DFT results

compound & space group & case & method & remark & result \\
\hline
diamond (C) & - & C vacancy adjacent to Be at a substitutional site, charge -1, spin 1/2, about Cs symmetry, nucleus: C with 3 C at 1.51 to 1.53 Å, 2.69 Å from the atom with the most spin, mean of 2 alike & hybrid DFT (HSE06) & - & ¹³C isotropic hyperfine parameter a_iso 97.2 MHz; dipolar ¹³C hyperfine coupling constant T (A∥ = a_iso + 2T) 18.6 MHz; Voronoi spin population of the atom 0.172 electrons; integrated s spin density inside the atomic PAW sphere 0.016 electrons; Np↑ − Np↓ in the atom's PAW sphere 0.102 electrons \\
3C-SiC & F-43m & P on Si's site next to interstitial H, 3C polytype, charge +1, spin 1/2, about C3v symmetry, nucleus: C with 4 Si at 1.87 to 1.90 Å, 3.56 Å from the atom with the most spin, mean of 3 alike & r2SCAN on HSE06 geometries & this charge is never the stable one; in a test radical the isotropic part was over 25% off the all-electron value & ¹³C isotropic hyperfine parameter a_iso 7.87 MHz; dipolar ¹³C hyperfine coupling constant T (A∥ = a_iso + 2T) 0.20 MHz \\